Computed values

Within r2SCAN+U, CuP2O6 in C2/c, monoclinic is found to have a mean net atomic charge of Cu from Bader analysis of 1.37 e, a mean net atomic charge of P from Bader analysis of 3.89 e and a mean net atomic charge of O from Bader analysis of -1.52 e. Within DFT-r2SCAN, Sr2MnIr3Ge4 in P-4m2, tetragonal is found to have a mean net atomic charge of Sr from Bader analysis of 1.40 e, a mean net atomic charge of Mn from Bader analysis of 0.61 e, a mean net atomic charge of Ir from Bader analysis of -1.19 e and a mean net atomic charge of Ge from Bader analysis of 0.04 e. Within DFT-r2SCAN, Ca13Pd2 in P-1, triclinic is found to have a mean net atomic charge of Ca from Bader analysis of 0.58 e and a mean net atomic charge of Pd from Bader analysis of -3.37 e. Within DFT-r2SCAN, Y4Au3Si in Pmm2, orthorhombic is found to have a mean net atomic charge of Y from Bader analysis of 1.73 e, a mean net atomic charge of Au from Bader analysis of -1.79 e and a mean net atomic charge of Si from Bader analysis of -1.57 e. Within DFT-r2SCAN, Ba3Pt4As4 in Immm is found to have a mean net atomic charge of Ba from Bader analysis of 1.34 e, a mean net atomic charge of Pt from Bader analysis of -0.74 e and a mean net atomic charge of As from Bader analysis of -0.26 e. Ca3Zn4 in Cmcm was studied in DFT-r2SCAN, where its mean net atomic charge of Ca from Bader analysis equals 1.31 e and its mean net atomic charge of Zn from Bader analysis equals -0.98 e. Within r2SCAN+rVV10, C12H10Br2Se2 in P2_1, monoclinic is found to have a mean net atomic charge of C from Bader analysis of -0.07 e, a mean net atomic charge of H from Bader analysis of 0.07 e, a mean net atomic charge of Se from Bader analysis of 0.36 e and a mean net atomic charge of Br from Bader analysis of -0.32 e. LaRh2Ge in Cmcm, orthorhombic was studied in DFT-r2SCAN, where its mean net atomic charge of La from Bader analysis equals 1.57 e, its mean net atomic charge of Rh from Bader analysis equals -0.81 e and its mean net atomic charge of Ge from Bader analysis equals 0.06 e. KPbBiSe3 in P2_1/m, monoclinic was studied in r2SCAN+rVV10, where its mean net atomic charge of K from Bader analysis equals 0.79 e, its mean net atomic charge of Pb from Bader analysis equals 0.93 e, its mean net atomic charge of Bi from Bader analysis equals 1.18 e and its mean net atomic charge of Se from Bader analysis equals -0.97 e. Zr3Ir2CuAl3 in P-62m, hexagonal was studied in DFT-r2SCAN, where its mean net atomic charge of Zr from Bader analysis equals 1.65 e, its mean net atomic charge of Ir from Bader analysis equals -2.98 e, its mean net atomic charge of Cu from Bader analysis equals -2.57 e and its mean net atomic charge of Al from Bader analysis equals 1.19 e. Sr2FeO4 in P21/c was studied in r2SCAN+U, where its mean net atomic charge of Sr from Bader analysis equals 1.62 e, its mean net atomic charge of Fe from Bader analysis equals 1.75 e and its mean net atomic charge of O from Bader analysis equals -1.25 e. Within DFT-r2SCAN, Y3Ru2Ga3 in Cmcm, orthorhombic is found to have a mean net atomic charge of Y from Bader analysis of 1.58 e, a mean net atomic charge of Ru from Bader analysis of -1.34 e and a mean net atomic charge of Ga from Bader analysis of -0.69 e. Within r2SCAN+rVV10, CuInTe2 in Pmn21 is found to have a mean net atomic charge of Cu from Bader analysis of 0.21 e, a mean net atomic charge of In from Bader analysis of 0.77 e and a mean net atomic charge of Te from Bader analysis of -0.49 e. Cs2CaMnCl6 in Fm-3m, cubic was studied in r2SCAN+U+rVV10, where its mean net atomic charge of Cs from Bader analysis equals 0.88 e, its mean net atomic charge of Ca from Bader analysis equals 1.58 e, its mean net atomic charge of Mn from Bader analysis equals 1.48 e and its mean net atomic charge of Cl from Bader analysis equals -0.80 e. Within DFT-r2SCAN, La3Mg2Pd4 in C2/m, monoclinic is found to have a mean net atomic charge of La from Bader analysis of 1.43 e, a mean net atomic charge of Mg from Bader analysis of 1.37 e and a mean net atomic charge of Pd from Bader analysis of -1.76 e. Within DFT-r2SCAN, YbB4O7 in Pmn2_1, orthorhombic is found to have a mean net atomic charge of Yb from Bader analysis of 1.68 e, a mean net atomic charge of B from Bader analysis of 2.44 e and a mean net atomic charge of O from Bader analysis of -1.63 e. HfVSn in P4/nmm was studied in DFT-r2SCAN, where its mean net atomic charge of Hf from Bader analysis equals 1.22 e, its mean net atomic charge of V from Bader analysis equals 0.50 e and its mean net atomic charge of Sn from Bader analysis equals -1.72 e. Ba2LaYSe4 in P2/m, monoclinic was studied in r2SCAN+rVV10, where its mean net atomic charge of Ba from Bader analysis equals 1.26 e, its mean net atomic charge of La from Bader analysis equals 1.65 e, its mean net atomic charge of Y from Bader analysis equals 1.84 e and its mean net atomic charge of Se from Bader analysis equals -1.50 e. Within DFT-r2SCAN, CaNi5Sn in Pnma, orthorhombic is found to have a mean net atomic charge of Ca from Bader analysis of 1.33 e, a mean net atomic charge of Ni from Bader analysis of -0.30 e and a mean net atomic charge of Sn from Bader analysis of 0.18 e. Within DFT-r2SCAN, V3CrPd12 in P4/mmm is found to have a mean net atomic charge of V from Bader analysis of 1.27 e, a mean net atomic charge of Cr from Bader analysis of 0.99 e and a mean net atomic charge of Pd from Bader analysis of -0.40 e. Sc12Co6Al in Im-3 was studied in DFT-r2SCAN, where its mean net atomic charge of Sc from Bader analysis equals 1.25 e, its mean net atomic charge of Co from Bader analysis equals -1.89 e and its mean net atomic charge of Al from Bader analysis equals -2.60 e. Within DFT-r2SCAN, ZrNiAl in P-62m, hexagonal is found to have a mean net atomic charge of Zr from Bader analysis of 1.49 e, a mean net atomic charge of Ni from Bader analysis of -2.41 e and a mean net atomic charge of Al from Bader analysis of 0.91 e. Within DFT-r2SCAN, Sr4Pt3Cu in Pmm2, orthorhombic is found to have a mean net atomic charge of Sr from Bader analysis of 1.33 e, a mean net atomic charge of Pt from Bader analysis of -1.52 e and a mean net atomic charge of Cu from Bader analysis of -0.77 e. Heusler Fe2TiSn was studied in DFT-r2SCAN, where its mean net atomic charge of Fe from Bader analysis equals -0.46 e, its mean net atomic charge of Ti from Bader analysis equals 1.21 e and its mean net atomic charge of Sn from Bader analysis equals -0.29 e. Ti2Te3 in P-1, triclinic was studied in r2SCAN+rVV10, where its mean net atomic charge of Ti from Bader analysis equals 1.40 e and its mean net atomic charge of Te from Bader analysis equals -0.93 e. Within DFT-r2SCAN, Ni2P in P-62m is found to have a mean net atomic charge of Ni from Bader analysis of 0.23 e and a mean net atomic charge of P from Bader analysis of -0.46 e. Within r2SCAN+rVV10, Al2AmTe4 in P4/nbm, tetragonal is found to have a mean net atomic charge of Al from Bader analysis of 1.99 e, a mean net atomic charge of Am from Bader analysis of 1.36 e and a mean net atomic charge of Te from Bader analysis of -1.33 e. orthorhombic Tb2TiO5 was studied in DFT-r2SCAN, where its mean net atomic charge of Tb from Bader analysis equals 2.22 e, its mean net atomic charge of Ti from Bader analysis equals 2.28 e and its mean net atomic charge of O from Bader analysis equals -1.34 e. Within DFT-r2SCAN, In12Ga4Ir2O15 in Pnn2, orthorhombic is found to have a mean net atomic charge of In from Bader analysis of 1.24 e, a mean net atomic charge of Ga from Bader analysis of 1.91 e, a mean net atomic charge of Ir from Bader analysis of -1.35 e and a mean net atomic charge of O from Bader analysis of -1.32 e. SrCu4Si2 in Cmmm was studied in DFT-r2SCAN, where its mean net atomic charge of Sr from Bader analysis equals 1.35 e, its mean net atomic charge of Cu from Bader analysis equals -0.16 e and its mean net atomic charge of Si from Bader analysis equals -0.35 e. SnS in I4/m, tetragonal was studied in r2SCAN+rVV10, where its mean net atomic charge of Sn from Bader analysis equals 0.98 e and its mean net atomic charge of S from Bader analysis equals -0.98 e. C14H11CsO4 in C2/c was studied in r2SCAN+rVV10, where its mean net atomic charge of Cs from Bader analysis equals 0.92 e, its mean net atomic charge of H from Bader analysis equals 0.12 e, its mean net atomic charge of C from Bader analysis equals 0.21 e and its mean net atomic charge of O from Bader analysis equals -1.27 e.